DFT results

crystal & system & method & remark & result \\
\hline
hydroxylated monoclinic-phase HfO$_{2}$($\bar{1}$11) with 2.3 terminal OH/nm² and 2.3 bridging OH/nm², after adsorbing 1.5 HF/nm² & 1.31 nm² surface cell & r2SCAN+rVV10 & - & q_Hf from Bader analysis before modification, averaged over surface Hf that will bond to 1 added F 2.72 e; Q$_{Bader}$ (mean, after modification) of surface Hf bonded to 1 added F 2.78 e; mean Hf–O back-bond length before modification, for back bonds that stay intact, surface Hf bonded to 1 of the added F 2.113 Å; d$_{bb}$(Hf–O), mean over intact back bonds, after modification, surface Hf bonded to 1 added F 2.170 Å \\
Si$_{2}$H$_{6}$_ad → SiH$_{3}$SiH$_{2}$_ad + H_ad on PtSi (011) (Si-terminated, axes b < a < c) & - & rev-vdW-DF2 & this method missed its lab check & intrinsic activation energy of the surface step, from the adsorbed reactant 0.25 eV; transition-state energy referenced to the vapor-phase reactant -0.10 eV \\